DFT results

[HISS] Sc2NiGa (P4/mmm, no. 123), (110) facet, 4.5 Å film: work function Φ = 3.6 eV
[r²SCAN+D3(BJ)] ordered Zr0.5Ti0.5B2 (P6/mmm, no. 191), (11-20) facet, 4.6 Å film: work function Φ = 4.2 eV
[PBEsol] ScNbGe, (001) film, about 7 Å thick (on the ordered crystal's own axes), with Sb for the outermost Sc: work function Φ = 3.9 eV
[BEEF-vdW] BaNi2SnSb (P4/nmm), (100) surface, 6.8 Å film: work function Φ = 3.6 eV
[PBEsol+SOC] HfMn2P2 (I4/mmm), (100) surface, 3.8 Å film: work function Φ = 4.5 eV
[PBEsol] Mg3PtPd2Ga3 (P-62m, no. 189), (10-10) facet, 6.0 Å film (remark: doubtful: the k-mesh, or the interpolation on it, may be too coarse): work function Φ = 4.0 eV
[PBEsol] Sc2Pt5Zn (Pbam, no. 55), (100) facet, 8.3 Å film: work function Φ = 4.1 eV
[MS-PBEl] V4Cr3 (Cm, no. 8), (010) facet, 4.3 Å film: work function Φ = 3.6 eV
[LDA] MgSc2O (R3m, no. 160), (11-20) facet, 6.4 Å film: work function Φ = 3.2 eV
[r²SCAN] Hf2PtAu, (001) film, about 13 Å thick (on the ordered crystal's own axes): work function Φ = 3.1 eV
[r²SCAN] Pd2AgSb (Fm-3m), (110) surface, 9.1 Å film: work function Φ = 4.6 eV
[HSE06] Ti3Ru4Al (I4/mmm), (100) surface, 10.7 Å film: work function Φ = 4.5 eV
[r²SCAN] IrPdSi2 (Pmc2_1, no. 26), (010) facet, 6.1 Å film: work function Φ = 4.3 eV
[HSE03] Y3Pt2Ni, slab model of the (110) surface, about 12 Å thick ({110} on the underlying cubic axes), with Ir for the outermost Pt: work function Φ = 3.3 eV
[r²SCAN] Al2BAs3 (I-4m2, no. 119), (100) facet, 5.6 Å film (remark: doubtful): work function Φ = 5.2 eV
[r²SCAN+D3(BJ)-ATM] AgCu4 (C2/m), (001) surface, 4.1 Å film: work function Φ = 4.3 eV